Compound; Symmetry; System; Method; Anion-site adsorption energy of CH3 [eV]
triclinic Na4Ni5O10; P-1; (2-21) facet, on: anion; r2SCAN+U; -0.11